Computed values

Q: What does RPBE give for TmPtAs (P-6m2)?
A: The adsorption energy of H by RPBE is -0.35 eV.

Task: estimate the RPBE result for the (0001) surface of Cu13BeO (P-3m1) (slab: large).
Answer: adsorption energy of H by RPBE -0.06 eV

Q: What does RPBE give for the (0001) surface of PtCu (P63/mmc)?
A: The adsorption energy of H by RPBE is -0.21 eV, the adsorption energy of CO by RPBE is -0.95 eV and the adsorption energy of H less that of CO by RPBE is 0.74 eV.

Task: estimate the RPBE result for BaRu2Si2(111) (Fddd, orthorhombic) (slab: large).
Answer: adsorption energy of H by RPBE -0.78 eV, adsorption energy of N by RPBE -0.16 eV and adsorption energy of H less that of N by RPBE -0.62 eV

Task: estimate the RPBE result for the (001) surface of Pd2Pt2Cu5Au11 (P4/mmm).
Answer: adsorption energy of H by RPBE 0.17 eV, adsorption energy of O by RPBE 2.72 eV and adsorption energy of H less that of O by RPBE -2.54 eV

Q: What does RPBE give for ThPd5Cd2(201) (Pbam, orthorhombic)?
A: The adsorption energy of H by RPBE is -0.13 eV.

Task: estimate the RPBE result for NiCu2Sn3(021) (Cmmm, orthorhombic).
Answer: adsorption energy of H by RPBE 0.35 eV, adsorption energy of S by RPBE -0.46 eV and adsorption energy of H less that of S by RPBE 0.81 eV

Q: What does RPBE give for the (10-14) surface of ScWC2 (R-3m)?
A: The adsorption energy of H by RPBE is -0.39 eV.

Task: estimate the RPBE result for Ti4CuGa11(111) (I4/mmm, tetragonal).
Answer: adsorption energy of H by RPBE -0.10 eV

Task: estimate the RPBE result for Co2GeAs(101) (Pmn2_1, orthorhombic).
Answer: adsorption energy of H by RPBE -0.20 eV

Q: What does RPBE give for Ni6SnSb(001) (Pmmn, orthorhombic) (slab: large)?
A: The adsorption energy of H by RPBE is -0.41 eV, the adsorption energy of Cl by RPBE is -0.48 eV and the adsorption energy of H less that of Cl by RPBE is 0.08 eV.

Q: What does RPBE give for Ca4Cu3Ga(10-1) (Pm, monoclinic)?
A: The adsorption energy of H by RPBE is -0.26 eV.